(110)-oriented HfZrAg surface (space group #123), 4.5 Å thick film
functional: DFT-LDA
density of states within about 0.2 eV of the Fermi level: 1.344 states/eV per atom

Se (space group Pm-3m), (111) surface, 6.4 Å film
functional: r²SCAN
density of states within about 0.2 eV of the Fermi level: 0.632 states/eV per atom

(10-10)-oriented Mg5Bi surface (space group #189), 4.8 Å thick film
functional: GGA-PBEsol
remark: doubtful
density of states within about 0.2 eV of the Fermi level: 0.759 states/eV per atom

(110)-oriented BaGa2Si2 surface (space group #63), 11.9 Å thick film
functional: r²SCAN
remark: doubtful
density of states within about 0.2 eV of the Fermi level: 0.278 states/eV per atom

TiNiAl2 (space group Cmcm)
functional: GGA-PBEsol
density of states within about 0.2 eV of the Fermi level: 0.570 states/eV per atom
shear modulus (Hill average): 70.14 GPa
Young's modulus (Hill average): 179.8 GPa
Poisson's ratio (Hill average): 0.282
longitudinal speed of sound in a polycrystal: 7.017 km/s
transverse speed of sound in a polycrystal: 3.868 km/s

Cu3Ge (space group Pm-3m)
functional: optPBE-vdW
density of states within about 0.2 eV of the Fermi level: 0.318 states/eV per atom
mean Fermi velocity: 9.879 10⁵ m/s

Sr2Pd (space group I4/mcm), (101) surface, 5.1 Å film
functional: TASK
density of states within about 0.2 eV of the Fermi level: 0.458 states/eV per atom

YNiCuSi2 (space group I-4m2), (100) surface, 5.9 Å film
functional: HSE
density of states within about 0.2 eV of the Fermi level: 0.426 states/eV per atom